Simulation summary

r²SCAN run on ordered Ga0.625Al0.375Sb [P3m1, No. 156] finished: formation enthalpy = -0.23 eV/atom
GGA-PBEsol run on CdHg6Se5Te2 [R3m], on the lattice of MgHg6Se5Te2 finished: lowest zone-center optical phonon frequency (negative if imaginary) = 13.72 cm^-1